formula, case, theory, result
(100)-oriented TiN with a clean surface, "etch step O2(g) → 2 O (each on 1 Ti) (O2 breaking its O-O bond), 1.16 nm² cell", r2SCAN+rVV10, Bader atomic charge of the reacting titanium atom in the transition-state structure 2.00 e; Bader atomic charge of the reacting nitrogen atom in the transition-state structure -1.67 e
anatase TiO2(001) ALD starting surface with 4.7 terminal hydroxyls (OH) per nm², "reaction O-TiF3* + H2O → O-TiF2(OH)* + HF (co-reactant's ligand exchange; following O-H* + TiF4 → O-TiF3* + HF; the grafted Ti is bonded to one O and one OH of the surface), 1.28 nm² cell", r2SCAN+rVV10, "q_B(reacting Ti, TS) 2.40 e; q_B(reacting F, TS) -0.78 e; q_B(reacting O, TS) -1.21 e; q_B(reacting H, TS) 0.72 e"